DFT results

[PBEsol] V5Cr4Zn in P4/mmm, (101) surface, 8.6 Å film: density of states within about 0.2 eV of the Fermi energy = 1.158 states/eV per atom
[PBEsol] orthorhombic Nb8Ir in Fmmm, no. 69: incompressibility = 206 GPa